| Crystal | Symmetry | System | Theory | Result |
|---|---|---|---|---|
| Sc₂Zn₃O₆ | R3m, No. 160 | - | DFT-HSE06 | computed widest gap near the Fermi level 3.766 eV; computed gap between filled and empty levels 3.766 eV |
| Sc₂In₂GaN₅ | Immm, No. 71 | (0 1 0) slab, 6.8 Å slab | DFT-PBEsol | electron affinity 3.6 eV |
| Cr₄VTe₈ | P-3m1, No. 164 | Bi-for-Te substitution (Bi_Te) (3-fold site), on 1 of 16 sublattice sites | DFT-HSE06 | substitution energy 1.4 eV |
| Zr6CN2 | P-31m | (10-10) surface, 14.7 Å film | DFT-HSE06 | density of states within about 0.2 eV of the Fermi level 0.635 states/eV per atom |